{"formula": "Nowotny–Juza LiZnP", "xc": "G0W0@r2SCAN", "calculated smallest vertical QP gap minus fundamental QP gap (G₀W₀ without e–h interaction) [eV]": 0.67}
{"formula": "Hf5B6", "sg": "Cmmm", "xc": "r2SCAN meta-GGA", "calculated energy gap [eV]": 0.00}